First-principles data

| crystal | system | method | remark | result |
|---|---|---|---|---|
| hydroxylated monoclinic HfO2(-111), with 2.3 terminal OH and 2.3 bridging OH per nm² | N atom (in C9H23HfN3; bonded to 2 C and Hf, and to Hf of the surface; one of 2 alike) of the adsorbed product of the step O-Hf(NEtMe)3* + O → O-Hf(NEtMe)2(NMeCHMe)* + OH (earlier: Hf(NEtMe)4 binds at O-H and loses NEtMe as HNEtMe), coverage 0.76 per nm² | HSE06 ΔSCF on r2SCAN+rVV10 geometries | its lab check passed, but had no case like this; the product may have lower forms | N 1s binding energy (referenced to the vacuum level of the adsorbate-free surface, calibrated to one measured line) 403.05 eV |
| clean Ge(100)-p(2×2) with buckled dimers | N atom (in C2H6N; bonded to 2 C, and to Ge of the surface) of the adsorbed product of the step Ta(NMe2)5 → Ta(NMe2)4* + NMe2*, areal coverage of 0.78 per square nanometer | PBEsol ΔSCF on r2SCAN+rVV10 geometries | its lab check passed, but had no case like this; the product may have lower forms | N 1s binding energy (referenced to the vacuum level of the adsorbate-free surface, calibrated to one measured line) 402.94 eV |
| bare β-Si3N4(0001) | surface N atom (bonded to 2 Si, and to Si of the adsorbate; 0.2 Å below the adsorbate-free surface's top heavy atom) beside reacted SiH3(NiPr2) (split into C6H14NSi (on N and Si), H (on Si) and 2 × H (on N)), coverage 0.67 per nm² | r2SCAN ΔSCF on r2SCAN+rVV10 geometries | its lab check passed, but had no case like this; the surface is metastable, as it has a lower form; other products may be lower | N 1s binding energy (referenced to the vacuum level of the adsorbate-free surface, calibrated to one measured line) 402.79 eV; ΔBE(N 1s) vs. the substrate peak 0.15 eV; ΔBE_initial(N 1s) vs. substrate peak 0.15 eV; final-state component of the N 1s CLS (referenced to the substrate line) 0.00 eV |
| a-HfO2/a-SiO2 MIM structure (TiN(001) electrodes, added O dose of 1.7 × 10¹⁴ atoms/cm²) | N atom (bonded to 6 Ti at 2.09 to 2.13 Å; 3.5 Å from the defect's centre; 2.1 Å into the electrode from the electrode's outer plane against the amorphous HfO2) at interstitial H (3.2 Å into the electrode from the electrode's outer plane against the amorphous HfO2) in a stack | r2SCAN ΔSCF | atoms' shifts narrowly missed their lab check; one small model of the interface; the stack has a lower, rebuilt form | N 1s BE (vs. EF, calibrated to one measured line) 397.23 eV; N 1s core-level shift (CLS) referenced to the mean binding energy within the electrode in the absence of the defect 0.05 eV |
| bare Cu(111) | N atom (bonded to 2 C and Zr, and to Cu of the surface; one of 3 alike) of intact adsorbed ZrCp(NMe2)3, coverage 0.67 per nm² | r2SCAN ΔSCF on r2SCAN+rVV10 geometries | its lab check passed, but had no case like this | N 1s core-level binding energy relative to EF (calibrated against one experimental peak) 398.44 eV |
| H/Ru(0001) (1 ML, fcc hollow) | N atom (bonded to 2 C and Si) of intact adsorbed SiH3(NEt2), areal coverage of 0.99 per square nanometer | RPBE ΔSCF on r2SCAN+rVV10 geometries | its lab check passed, but had no case like this | N 1s core-level binding energy relative to EF (calibrated against one experimental peak) 398.19 eV |
| bare Co(0001) slab | N atom (in CH3N; bonded to C, and to 3 Co of the surface) of the adsorbed product of the step NMe2* → NMe* + CH3* (earlier: NMe2 is adsorbed alone), areal coverage of 1.19 per square nanometer | r2SCAN ΔSCF on r2SCAN+rVV10 geometries | its lab check passed, but had no case like this; the product may have lower forms | N 1s core-level binding energy relative to EF (calibrated against one experimental peak) 396.90 eV |
| bare (10-10) face of AlN | N atom (in C2H8NSi; bonded to 2 C and Si, and to Al of the surface) of reacted SiH3(NMe2) (split into C2H8NSi (on Al and N) and H (on Al)), areal coverage of 1.08 per square nanometer | r2SCAN ΔSCF on r2SCAN+rVV10 geometries | its lab check passed, but had no case like this; other products may be lower | N 1s binding energy (referenced to the vacuum level of the adsorbate-free surface, calibrated to one measured line) 404.83 eV; ΔBE(N 1s) vs. the substrate peak 3.73 eV; ΔBE_initial(N 1s) vs. substrate peak 3.01 eV; final-state component of the N 1s CLS (referenced to the substrate line) 0.72 eV |
| hydroxylated monoclinic ZrO2(-111), with 4.5 bridging OH per nm² | N atom (in C4H12HfN2; bonded to 2 C and Hf; accepting an H bond from O) of the adsorbed product of the step O-H* + O-Hf(NMe2)3* → (O)2Hf(NMe2)2* + HNMe2 (earlier: Hf(NMe2)4 binds at O-H and loses NMe2 as HNMe2), coverage 0.75 per nm² | PBEsol ΔSCF on r2SCAN+rVV10 geometries | its lab check passed, but had no case like this; the product may have lower forms | N 1s binding energy (referenced to the vacuum level of the adsorbate-free surface, calibrated to one measured line) 402.56 eV |
| α-cristobalite SiO2(101) surface with 4.9 single silanol groups per nm² | N atom (in C8H24N4O3Ta; bonded to 2 C and Ta; accepting an H bond from O; N-C 1.46 Å, N-Ta 1.99 Å) of the adsorbed product of the step O-Ta(NMe2)4* + O3 → O-Ta(NMe2)3(NMeCH2-OOOH)* (earlier: Ta(NMe2)5 binds at O-H and loses NMe2 as HNMe2), areal coverage of 0.61 per square nanometer | HSE06 ΔSCF on r2SCAN+rVV10 geometries | its lab check passed, but had no case like this; the product may have lower forms | N 1s binding energy (referenced to the vacuum level of the adsorbate-free surface, calibrated to one measured line) 404.17 eV |
| hydroxylated hexagonal La2O3(0001), with 10.0 OH per nm² | N atom (in C7H11NZr; bonded to 2 C and Zr; accepting an H bond from O) of the adsorbed product of the step O-H* + O-Zr(C5H5)(NMe2)2* → (O)2Zr(C5H5)(NMe2)* + HNMe2 (earlier: ZrCp(NMe2)3 binds at O-H and loses NMe2 as HNMe2), coverage 0.83 per nm² | HSE06 ΔSCF on r2SCAN+rVV10 geometries | its lab check passed, but had no case like this; one of several forms of this termination; the surface is metastable, as it has a lower form; the product may have lower forms; a little less sure, as it converged slowly | N 1s binding energy (referenced to the vacuum level of the adsorbate-free surface, calibrated to one measured line) 401.01 eV |
| bare anatase TiO2(101) | N atom (bonded to 2 C and Si, and to Ti of the surface; one of 2 alike) of intact adsorbed SiMe2(NMe2)2, coverage 0.86 per nm² | HSE06 ΔSCF on r2SCAN+rVV10 geometries | its lab check passed, but had no case like this | N 1s binding energy (referenced to the vacuum level of the adsorbate-free surface, calibrated to one measured line) 404.72 eV |